First-principles data

When neutral interstitial Bi (Bi_i) in Bi2O2S (space group #164) (30-atom supercell, referenced to the pure elements) is calculated with PBE+D3(BJ), the defect formation energy is 4.12 eV.
When a (010) slab of Ta3CN2 (space group #38) (13.8-Å-thick slab) is calculated with DFT (PBE), the work function is 4.42 eV.
When ordered K5AuAs0.5P1.5 (space group #156) is calculated with revPBE, the energy of mixing from K5AuAs2 and K5AuP2 in the P63/mmc structure is -0.079 meV/atom.
When a neutral Ti monovacancy (VTi) in Ti2CN (space group #166) (28-site supercell) is calculated with DFT (PBEsol), the density of states within about 0.4 eV of the Fermi level is 0.218 states/eV per atom.
We ran r2SCAN+rVV10 on a (010) slab of VW2CN2 (space group #38) (7.1-Å-thick slab) (remark: doubtful: it includes the strain energy of another functional's geometry) and found that its surface energy is 3.30 J/m².
When a neutral O monovacancy (VO) (site 1 of 6) in ordered Hf0.75Zr0.25O2 (space group #38) (24-atom supercell, referenced to the pure elements) is calculated with MACE-MPA-0 (machine-learned potential), the defect formation energy is 5.74 eV.
We ran WC on the (001) surface of CoFe (space group Cmme) (7.9 Å film) and found that its work function is 4.63 eV.
Experiment gives SnSe (Fm-3m) a = 6.02 Å (halite, 298 K). Experiment gives SnSe (orthorhombic, Pnma) a density of 6.179 g/cm³ (300 K). We ran DFT (PBE) on rock salt SnSe (space group #225) and found that its lattice constant a is 6.062 Å, its density is 5.894 g/cm³, its mean distance to the nearest neighbour is 3.031 Å and its mean distance from Sn to its 6 nearest neighbours is 3.031 Å.